First-principles data

formula  space group  system  method  remark  result  expt.
1T-hafnium ditelluride  -  As_Te, on 1 of 18 sublattice sites  r2SCAN+D3(BJ)  -  lattice constant a 3.957 Å; lattice constant c 6.696 Å; mean distance from the doped site to its 3 nearest neighbours 2.612 Å; change in volume per atom -1.818 %  -
Pt2B  Fddd  -  PBEsol  -  energy of formation -0.25 eV per atom  -
YIn3Te4  R-3m  neutral In interstitial, 32-atom cell  HSE06  -  density of states within about 0.4 eV of the Fermi level 0.264 states/eV per atom  -
cubic BaZrO3  Pm-3m  -  evGW0@r2SCAN  -  calculated widest gap near the Fermi level 4.609 eV; calculated gap between filled and empty levels 4.609 eV  band gap 5.33 eV (cubic perovskite)
scheelite-type LuVO4  I41/a  -  r2SCAN  -  mean electron mass 2.25 electron masses  -
MgZn6Se5Te2  R3m  -  BEEF-vdW  -  calculated widest gap near the Fermi level 0.365 eV; calculated gap between filled and empty levels 0.365 eV  -
MgCo2P2  I4/mmm  -  r2SCAN+rVV10  -  density of states within about 0.4 eV of the Fermi level 0.518 states/eV per atom  -
TlGeF2Br  #2  V_Tl^{×}, pure-element reservoirs, 30-atom supercell  r2SCAN  doubtful: it includes the strain energy of another functional's geometry  defect formation energy 2.46 eV  -
VCr2  #139  (001) slab, 12.9 Å thick  PBEsol  -  mean distance to the nearest neighbour 2.449 Å; distance between the film's outermost nuclei 11.39 Å; shortest distance between two atoms 2.440 Å  -
H4MnPO5F  #2  V_H^{×} (site 3 of 4), simulation box of 24 atoms  HSE06  -  calculated gap between filled and empty levels 2.208 eV; net spin moment of the cell 9 μB; largest spin moment on one atom 4.627 μB  -
ordered In2Si0.25Ge0.75O  #5  -  OFR2  doubtful: it includes the strain energy of another functional's geometry  energy of mixing from In2GeO and In2SiO in the I-42d structure 0.273 meV/atom  -
Ga4As3Bi  #5  S_As (site 1 of 2), on 1 of 18 sublattice sites  r2SCAN+SOC  doubtful: it includes the strain energy of another functional's geometry  substitution energy 0.31 eV  -
UNi2P2  #139  P_Ni^{×}, simulation box of 25 atoms  LDA  -  density of states within about 0.4 eV of the Fermi level 1.265 states/eV per atom; spin polarisation near the Fermi level 27.99 %; net spin moment of the cell 5.307 μB; largest spin moment on one atom 0.955 μB  -
SrMgZnGa2  #119  (100) slab, 8.7 Å thick  vdW-DF3-opt1  -  density of states within about 0.2 eV of the Fermi level 0.507 states/eV per atom  -
TiMnSb  #129  -  GAM  without LO-TO splitting  top optical phonon 315 cm⁻¹  -
HfAuCuIn  -  slab model of the (110) surface, ≈9 Å thick, Cu → Ni substitution at the outermost Cu sites  r2SCAN  -  density of states within about 0.2 eV of the Fermi level 0.581 states/eV per atom  -
barium indate (Ba2In2O5)  #46  Ge_In (6-fold site), on 1 of 8 sublattice sites  PET-MAD-S 1.6 (machine-learned potential)  -  substitution energy 0.57 eV  -
lutetium pyrosilicate (Lu2Si2O7)  #12  Cr_Si, on 1 of 6 sublattice sites  r2SCAN+rVV10  -  net spin moment of the cell 2 μB; largest spin moment on one atom 1.595 μB  -
Ba2AuSn3  #69  Pt_Au, on 1 of 4 sublattice sites  PBEsol  -  density of states within about 0.4 eV of the Fermi level 0.448 states/eV per atom  -
Sr4PSbCl2  P2/m  -  r2SCAN  -  energy of formation -1.85 eV per atom  -
LaIr2GeSi  #107  -  HSE06  -  density of states within about 0.4 eV of the Fermi level 0.265 states/eV per atom  -
Li2TlMnBr6  #2  (100) slab, 15.6 Å thick  HSEsol  -  largest spin moment on one atom 4.059 μB  -
FeIr2Ni8  #12  (100) slab, 12.3 Å thick  PBEsol  -  surface energy 3.24 J/m²  -
In2GaAl3P6  #6  In_i^{×}, pure-element reservoirs, 24-atom supercell  WC  doubtful: it includes the strain energy of another functional's geometry  defect formation energy 3.38 eV  -
MgLaY  I4mm  Ca substituting for Mg, 1 in 9  HSE06  -  substitution energy 0.65 eV  -
Bi2Si2O7  C2/m  (110) surface, 16.7 Å film  SG4  -  electron affinity 3.62 eV  -
Ga6N3PAs2  #157  -  r2SCAN  -  volume 16.4 Å³ per atom  -
ordered Cu3Ta0.5Nb0.5Se4  #119  -  r2SCAN  -  calculated widest gap near the Fermi level 1.630 eV; calculated gap between filled and empty levels 1.630 eV  -
Ca2LaSbO6  #14  (001) slab, 16.5 Å thick  PBEsol  doubtful: the cells may differ in a second way, such as a distortion that only some of them made, so their differences needn't come from the stated change  surface energy 1.26 J/m²  -
Mo5Ag  #12  Ag_Mo^{×} (site 3 of 3), simulation box of 36 atoms  r2SCAN+SOC  -  density of states within about 0.4 eV of the Fermi level 0.619 states/eV per atom  -
La2GaAl2Ge  P-6m2  -  PBEsol  without LO-TO splitting  top optical phonon 347 cm⁻¹  -
HfPdNiAl  P63mc  -  PBEsol  without LO-TO splitting  top optical phonon 342 cm⁻¹  -